DFT results

Calculations on a complex of a Si-on-Y substitution and a vacant O site (Si$_{Y}$–Va$_{O}$) in cubic Y$_2$O$_3$ (Ia$\bar{3}$) (charge 0, spin 1/2, on the Y site with 6 O at a mean 2.28 Å, about C1 symmetry, nucleus: Y with 5 O at 2.21 to 2.32 Å, 3.22 Å from the atom with the most spin) with DD-PBE0 on HSE06 geometries (remark: this charge is never the stable one) yield a net spin on the atom (in its Voronoi cell) of 0.070 electrons.
Calculations on Pd on Ga's site in zinc-blende GaP (F-43m) (charge 0, spin 3/2, about Td symmetry, nucleus: Ga with 4 P at 2.36 Å, 6.67 Å from the atom with the most spin, mean of 12 alike) with DD-PBE0 on HSE06 geometries (remark: the ground state is unsure) yield a net spin on the atom (in its Voronoi cell) of 0.000 electrons.
Calculations on a complex of a C-on-O substitution and Cu in an interstitial position (C$_{O}$–Cu$_{i}$) in alpha-quartz SiO$_2$ (charge +2, spin 1/2, about C1 symmetry, nucleus: C with 2 Si at 1.84 to 1.85 Å and 1 Cu at 2.11 Å, part of the defect and with the most spin) with r²SCAN on HSE06 geometries (remark: may be spin-contaminated) yield a net spin on the atom (in its Voronoi cell) of 1.004 electrons.
Calculations on a complex of a Ge-on-Zr substitution and a La-on-Zr substitution (Ge$_{Zr}$–La$_{Zr}$) in monoclinic ZrO$_2$ (charge 0, spin 1/2, about C1 symmetry, nucleus: La with 7 O at 2.24 to 2.52 Å, part of the defect, 4.46 Å from the atom with the most spin) with r²SCAN on HSE06 geometries (remark: a lower, rearranged state exists) yield a net spin on the atom (in its Voronoi cell) of 0.010 electrons.